compound & symmetry & method & volume per atom [A^3/atom] \\
\hline
Zr$_3$Au$_2$In & P4/mmm & OFR2 & 19.9 \\